acetone adsorbed on bare C54-TiSi2(001), non-dissociative adsorption, θ = 0.64 nm⁻²; r2SCAN+rVV10 (remark: the thin slab distorts; the surface is metastable, as it has a lower form); largest change in d(C–C) from the free to the adsorbed molecule: 0.014 Å